- single Al adatom at a B-type step on Al(111) with Ti in every other edge site: transition-state theory on r²SCAN+rVV10 with PBEsol's prefactor (remark: this method missed its lab check on barriers; the slab's magnetism may be an artefact; the added element's arrangement is assumed; the prefactor is assumed, and may be tenfold off; only a scale, as the barrier is under 3 kT) step-edge exchange rate per path for adatom descent at 25 °C 2.1e+12 s⁻¹, step-edge exchange rate per path for adatom descent at 100 °C 2.2e+12 s⁻¹, step-edge exchange rate per path for adatom descent at 250 °C 2.4e+12 s⁻¹, step-edge exchange rate per path for adatom descent at 400 °C 2.5e+12 s⁻¹
- In monomer at a close-packed step on Ta(110): transition-state theory on PBEsol (remark: the same calculation in r2SCAN+rVV10 missed its lab check on barriers; the prefactor is assumed, and may be tenfold off) step-edge exchange rate per path for adatom descent at 25 °C 0.12 s⁻¹, step-edge exchange rate per path for adatom descent at 100 °C 52 s⁻¹, step-edge exchange rate per path for adatom descent at 250 °C 50000 s⁻¹, step-edge exchange rate per path for adatom descent at 400 °C 2.3e+06 s⁻¹
- Mg monomer at a close-packed step on Pt(100): transition-state theory on PBEsol with r²SCAN+rVV10's prefactor (remark: the same calculation in r2SCAN+rVV10 missed its lab check on barriers; the prefactor is assumed, and may be tenfold off) step-edge exchange rate per path for adatom descent at 25 °C 1e-08 s⁻¹, step-edge exchange rate per path for adatom descent at 100 °C 0.00015 s⁻¹, step-edge exchange rate per path for adatom descent at 250 °C 8.4 s⁻¹, step-edge exchange rate per path for adatom descent at 400 °C 3600 s⁻¹
- individual Sb adatom at the Hf(0001) B-step with triangular microfacets: transition-state theory on RPBE with PBEsol's prefactor (remark: the same calculation in r2SCAN+rVV10 missed its lab check on barriers; the program warned about an electronic state; the prefactor is assumed, and may be tenfold off; only a scale, as the barrier is under 3 kT) step-edge exchange rate per path for adatom descent at 400 °C 9.6e+10 s⁻¹
- single Co atom adsorbed at an A-type, square-microfaceted step of Pd(111): transition-state theory on r²SCAN+rVV10 with PBEsol's prefactor (remark: this method missed its lab check on barriers; the adatom is metastable, as it's lower once it enters or rearranges the surface; the slab's magnetism may be an artefact; the prefactor is assumed, and may be tenfold off; only a scale, as the barrier is under 3 kT) step-edge exchange rate per path for adatom descent at 400 °C 1.9e+11 s⁻¹
- single Ir adatom at a B-type step on Ir(111) with Sn in every other edge site: transition-state theory on RPBE with r²SCAN+rVV10's prefactor (remark: the same calculation in r2SCAN+rVV10 missed its lab check on barriers; the adatom is metastable, as it's lower once it enters or rearranges the surface; the added element's arrangement is assumed; the prefactor is assumed, and may be tenfold off) step-edge exchange rate per path for adatom descent at 25 °C 520000 s⁻¹, step-edge exchange rate per path for adatom descent at 100 °C 1.1e+07 s⁻¹, step-edge exchange rate per path for adatom descent at 250 °C 3.7e+08 s⁻¹, step-edge exchange rate per path for adatom descent at 400 °C 2.5e+09 s⁻¹
- single Bi atom adsorbed at an A-type, square-microfaceted step of Zn(0001): transition-state theory on PBEsol with r²SCAN+rVV10's prefactor (remark: the same calculation in r2SCAN+rVV10 missed its lab check on barriers; only a scale, as the barrier is under 3 kT) step-edge exchange rate per path for adatom descent at 25 °C 3.5e+11 s⁻¹, step-edge exchange rate per path for adatom descent at 100 °C 4.6e+11 s⁻¹, step-edge exchange rate per path for adatom descent at 250 °C 6.3e+11 s⁻¹, step-edge exchange rate per path for adatom descent at 400 °C 7.5e+11 s⁻¹
- single Nb atom adsorbed at an A-type, square-microfaceted step of Cu(111): transition-state theory on RPBE with r²SCAN+rVV10's prefactor (remark: the same calculation in r2SCAN+rVV10 missed its lab check on barriers; the adatom is metastable, as it's lower once it enters or rearranges the surface; the prefactor is assumed, and may be tenfold off; only a scale, as the barrier is under 3 kT) step-edge exchange rate per path for adatom descent at 250 °C 1.4e+11 s⁻¹, step-edge exchange rate per path for adatom descent at 400 °C 2.5e+11 s⁻¹